Ni1 O4 Se1 (Cmcm) was studied in r²SCAN+U with the gap of HSE06, with independent particles, where its film extinction coefficient at 248 nm equals 0.01 and its n (film, λ = 248 nm) equals 2.20. Within r²SCAN, Y2AlGe3 (Pnma) is found to have a density of 5.54 g/cc, an E_compound − E_competing phases of 6 meV per atom, a cohesive energy per atom of 4.63 eV/atom and a density of states at the Fermi energy of 0.35 per eV per atom.